DFT results

We ran r2SCAN on substitutional B on the Si site adjacent to the O interstitial (B(Si)–O(i)) in 4H-SiC (4H, q = 0, point group C1 (approximately Cs)) and found that its bond length O-B (at the defect) is 1.374 Å and its net spin moment is 1 μB.